DFT results

- monoclinic HfO2 [P21/c], Lu on Hf's site next to Nb on Hf's site, charge +1, spin 1/2, about C1 symmetry, nucleus: Hf with 7 O at 2.03 to 2.29 Å, 2.14 Å from the atom with the most spin: r²SCAN on HSE06 geometries (remark: the isotropic part lacks core polarization) isotropic ¹⁷⁷Hf hyperfine coupling a -16.9 MHz, axial ¹⁷⁷Hf hyperfine coupling b (A∥ = a + 2b) -0.66 MHz